First-principles data

amorphous Si$_4$O$_5$N$_2$ network, reaction Si-O + HCl → Si-Cl + H-O of one molecule with one Si-O bond, at one 1.63 Å bond picked for a low transition state, with the attacked Si bonded to 3 O and 1 N, and the leaving O to 2 Si at an angle of 131° to the bond by transition-state theory on r2SCAN+rVV10 (remark: not checked against measurements; a learned potential made the glass; rough, as the saddle's unstable mode wasn't resolved; the attacked bond doesn't fully break; no tunnelling or back reaction) => log10 of the prefactor in s⁻¹ (including the zero-point term, 900 °C) 11.4
RhCp/Rh(100), 1.82 nm² cell by rev-vdW-DF2 (remark: at best metastable in rev-vdW-DF2; lies above a mixture of thinner and denser layers in rev-vdW-DF2) => work function (5.0 per nm²) 4.13 eV, mean Bader charge per adsorbate (5.0 per nm²) -0.03 e
gas-phase dissociation V(NtBu)Cl3 → V(NtBu)Cl2 + Cl by B2GP-PLYP-D3(BJ)//ωB97X-D3(BJ) (remark: not checked against measurements; the double hybrid and the other functionals disagree; spin-contaminated) => bond dissociation energy at 0 K 4.82 eV
Ti substituting for Cu at the coincidence interface of Al-terminated θ-CuAl2(001) with TiN(001), one solute atom per 0.72 nm², matched at 1:4 surface cells, rotated by 0°, TiN strained by 0.3% and 0.3% by PBEsol (remark: the same calculation in r2SCAN missed its lab check; an idealized interface, with no sites tried inside the TiN; may depend strongly on the coverage) => Rice-Wang change in the work of separation per solute atom (negative if embrittling) (solute on the TiN fracture surface) 2.82 eV
monoclinic hafnium(IV) oxide, Ba$_{Hf}$-V$_{O}$ pair, charge -2, on the O site with 3 Hf at 2.04 to 2.14 Å, atom: Hf with 6 O at 2.10 to 2.32 Å, 2.0 Å from the defect by r²SCAN (remark: the vacancy's electrons may be shared out unevenly) => Bader charge of Hf (ground state) 2.02 e, change in the Bader charge of Hf (from the perfect crystal) -0.63 e
oxygen vacancy near the interface of silicon (110) with SiO$_2$, 2.6 Å into the amorphous SiO2 from interface 2, at a site bonded to 2 Si by HISS (remark: one site in one model; one charge is only metastable; the carrier is trapped on other atoms nearby; its rebonding leaves an atom further out short of a bond; the same calculation in HSE06 missed its lab check) => transition level above valence band of Si (+1/0) -0.82 eV
amorphous Al$_2$O$_3$ layer between (001)-oriented TaN electrodes with an additional 4.8 oxygen atoms per square nanometre, O atom (bonded to 1 Si at 1.72 Å and 2 Al at 1.84 Å; bonded to the added Si; 3.9 Å into the amorphous Al2O3 from the electrode's outer plane) at Si on Al's site (2.9 Å into the amorphous Al2O3 from the electrode's outer plane) in a stack by LAK ΔSCF on r2SCAN geometries (remark: atoms' shifts narrowly missed their lab check; one small model of the interface; the stack has a lower, rebuilt form) => core-level O 1s binding-energy shift (relative to the same atom without the defect) 0.93 eV
adsorbate-free rutile-type TiO$_2$(110), ordered monolayer of the phosphonic acid C12H24F3O3P (R-PO(OH)2 → RPO3H* + H*, R = 12,12,12-trifluorododecyl, H* on a surface anion), 3.49 molecules per nm², 2 per cell by rev-vdW-DF2 (remark: this kind of calculation missed its lab check; sensitive to the slab's thickness; such changes were mostly too negative; protons moved, so the layer isn't quite the equation's product) => change in work function on coating (the step in the vacuum level, with no band bending) -0.52 eV
wurtzite gallium mononitride in P6$_3$mc, S$_{N}$-V$_{Ga}$ pair, charge +1, spin 3/2, about C3v symmetry, nucleus: Ga with 4 N at 1.93 to 1.94 Å, 1.94 Å from the atom with the most spin, mean of 3 alike by HSE06 (remark: the ground state is unsure; the isotropic part lacks core polarization) => principal ⁶⁹Ga hyperfine value (smallest in size) -30.0 MHz, principal ⁶⁹Ga hyperfine value (middle in size) -33.5 MHz, principal ⁶⁹Ga hyperfine value (largest in size) -34.3 MHz
monoclinic zirconium(IV) oxide, Sr$_{Zr}$-Ta$_{Zr}$ pair, charge -2, spin 1/2, about C1 symmetry, nucleus: Zr with 7 O at 2.06 to 2.27 Å, 3.42 Å from the atom with the most spin by PBEsol on HSE06 geometries (remark: hardly checked against measurements for such a metal; the isotropic part is numerically unsure by about 3 MHz; the isotropic part lacks core polarization) => isotropic ⁹¹Zr hyperfine coupling a -12.6 MHz
amorphous oxide with a metal composition of In:Ga:Zn = 2:1:3, O atom (bonded to 2 Ga and 1 Zn; to 1 Ga and 2 Zn without the defect; 2.22 Å from the defect) at an O vacancy (charge +2; the missing O was bonded to 2 Ga and 2 Zn; nearest metals Ga at 2.1 Å, Zn at 2.2 Å, Zn at 2.4 Å, Ga at 2.4 Å and Zn at 3.2 Å) by HSE06 on r2SCAN geometries (remark: such values missed their lab check; a learned potential made the glass) => quadrupole coupling C_Q of ¹⁷O 5.45 MHz
bare GaAs(111)B-(2×2), reaction H2S(g) → SH* + H* (dissociative adsorption) at two atoms of one trimer (bare As and bare As), 1.66 nm² cell by transition-state theory on rev-vdW-DF2//r2SCAN+rVV10 (remark: r2SCAN+rVV10 missed its lab check on barriers) => log10 of the rate of crossing the barrier in s⁻¹ (from the gas at 1 Torr, per free site, 400 °C) -7.4, log10 of the rate of crossing the barrier in s⁻¹ (from the gas at 1 Torr, per free site, 550 °C) -5.5, log10 of the rate of crossing the barrier in s⁻¹ (from the gas at 1 Torr, per free site, 700 °C) -4.1, log10 of the rate constant of crossing the barrier in s⁻¹ (from the adsorbed state, 400 °C) -0.4